Formula	Symmetry	Theory	Remark	Formation energy referenced to the C2/m phases of KNaLi2Be4P4 and KNaLi2Be4Sb4 [meV atom⁻¹]
ordered K0.25Na0.25Li0.5BeSb0.75P0.25	Cm	GGA-PBEsol	doubtful: the cell and its end members may not have kept one structure	19.32